First-principles data

BEEF-vdW on rescaled rev-vdW-DF2 geometries gives Mo(111) with subsurface interstitial N (adsorbate density 5.8 N nm⁻² (3/cell), lowest-energy position of the weakest-bound atom for depths from 2.15 to 4.3 Å, remaining adsorbates on the surface) (remark: the same calculation in rev-vdW-DF2 missed its lab check on pure metals) a ΔE relative to on-surface N of 1.60 eV.

rev-vdW-DF2 gives subsurface interstitial N under the Si/Ti-terminated Ti5Si3(0001) surface (the most weakly bound atom of an adsorbed layer of 4.2 N atoms/nm² (2 per cell), with the others left on the surface, most stable site up to 2.15 Å deep) (remark: this method missed its lab check on pure metals; reference state: metastable, as a structure with one of the layer's atoms under the surface lies lower) a ΔE relative to on-surface N of -2.62 eV.

r2SCAN+rVV10 on rescaled rev-vdW-DF2 geometries predicts that Ru(10$\bar{1}$1) with subsurface interstitial N (adsorbate density 4.5 N nm⁻² (3/cell), lowest-energy position of the weakest-bound atom for depths from 2.15 to 4.3 Å, remaining adsorbates on the surface) (remark: the same calculation in rev-vdW-DF2 missed its lab check on pure metals) has a ΔE relative to on-surface N of 2.52 eV.

BEEF-vdW on rescaled rev-vdW-DF2 geometries gives N absorbed interstitially just beneath the TiSi(210) surface with Si/Ti termination (axes b < c < a, the most weakly bound atom of an adsorbed layer of 5.1 N atoms/nm² (5 per cell), with the others left on the surface, most stable site up to 2.15 Å deep) (remark: the same calculation in rev-vdW-DF2 missed its lab check on pure metals) a ΔE relative to on-surface N of 0.44 eV.

r2SCAN+rVV10 on rescaled rev-vdW-DF2 geometries gives subsurface interstitial N under the Si-terminated hexagonal MoSi2(10-11) surface (the most weakly bound atom of an adsorbed layer of 9.8 N atoms/nm² (7 per cell), with the others left on the surface, most stable site 2.15 to 4.3 Å deep) (remark: the same calculation in rev-vdW-DF2 missed its lab check on pure metals; the layer reconstructs the surface, and other reconstructions may be lower; a whole plane shifted sideways, so it may depend on the slab's size) a ΔE relative to on-surface N of 2.45 eV.

rev-vdW-DF2 predicts that subsurface interstitial N under the Cu(111) surface (the most weakly bound atom of an adsorbed layer of 5.9 N atoms/nm² (3 per cell), with the others left on the surface, most stable site up to 2.15 Å deep) (remark: this method missed its lab check on pure metals; this atom moved to a lower site on the surface, so it may no longer be the most weakly bound; metastable, as a structure with a displaced host atom lies lower; reference state: metastable, as a structure with two adatoms bonded lies lower) has a ΔE relative to on-surface N of 0.41 eV.